Calculated properties

At the DFT-r2SCAN level, tetragonal TaNbAl2 (space group P4/mmm) (remark: elastically unstable) shows a crystal density of 8.19 g/cm³.

At the DFT-r2SCAN level, hexagonal TaMnB4 (space group P6/mmm) shows a mean atomic volume of 8.6 Å³ per atom.

According to DFT-r2SCAN, rhombohedral NpZn3As3 (space group R-3) has a net magnetization of 0.57 μB per atom.

At the DFT-r2SCAN level, Gd4Co3Ga16 (space group P4/mmm) shows an electron occupation of the 4s subshell per gallium atom of 1.1, an occupied Ga 4s band centre relative to E_F of -6.47 eV, an electron occupation of the 4p subshell per gallium atom of 2.0 and an occupied Ga 4p band centre relative to E_F of -3.43 eV.

At the DFT-r2SCAN level, orthorhombic NiAl6 (space group Cmcm) shows an imaginary part of the interband dielectric function at 0.5 eV of 247, an imaginary part of the interband dielectric function at 0.75 eV of 142, an imaginary part of the interband dielectric function at 1 eV of 78, an imaginary part of the interband dielectric function at 1.25 eV of 60, an imaginary part of the interband dielectric function at 1.5 eV of 45 and an imaginary part of the interband dielectric function at 2 eV of 26.

At the DFT-r2SCAN level, Ca3Co8B6 (space group Fmmm) shows a net magnetization of 0.00 μB per atom.

According to DFT-r2SCAN, Ba3(BO3)As (space group P63/mmc) has a principal component of the electric field gradient at the boron site of 2.68 ×10²¹ V/m², an asymmetry parameter of the electric field gradient at B of 0.00, a B quadrupolar coupling constant C_Q (absolute value) of 2.63 MHz, a position of the highest-frequency peak in the boron NQR spectrum of 1.32 MHz, a principal component of the electric field gradient at the arsenic site of -1.81 ×10²¹ V/m² and an asymmetry parameter of the electric field gradient at As of 0.00.

According to DFT-HSE06, triclinic LiLa2CrO6 (space group P-1) has a calculated bandgap energy of 2.30 eV.